Calculated properties

| Compound | System | Method | Remark | Adsorption energy (negative if bound) [eV] |
|---|---|---|---|---|
| NH2 adsorbed on fluorinated monoclinic HfO2(001), with 7.6 bridging F per nm² | coverage 0.95 per nm², intact | HSE06-D3//r2SCAN+rVV10 | not checked against measurements; one of several forms of this termination; the surface is metastable, as it has a lower form | -1.28 |